Crystal	Space group	Method	B0 [GPa]
ZrTa7	P4/mmm	EAM (force field)	184
tetragonal PbHg₂MgTe₄	I4̄	DFT (PBEsol)	36
orthorhombic WGe₅C₆	C222	DFT (PBEsol)	178
orthorhombic Mg₂Pd₂Ga	Immm	hybrid DFT (HSE06)	88